Computed values

With DD-PBE0 on HSE06 geometries, we obtain for yttrium substituting for aluminum next to titanium substituting for aluminum in AlN (aluminum nitride) (charge -1, spin 1, about Cs symmetry, nucleus: Al with 4 N at 1.89 to 1.92 Å, 2.85 Å from the atom with the most spin) a ²⁷Al C$_{Q}$ of -1.57 MHz and a Voronoi atomic spin population ρ of 0.033 electrons.
Calculations on gallium substituting for aluminum next to carbon substituting for oxygen in alpha-alumina (charge 0, spin 1, about C1 symmetry, nucleus: Al with 5 O at 1.82 to 2.05 Å and 1 C at 2.13 Å, 2.13 Å from the atom with the most spin) with PBEsol on HSE06 geometries yield a ²⁷Al C$_{Q}$ of 3.31 MHz and a Voronoi atomic spin population ρ of 0.064 electrons.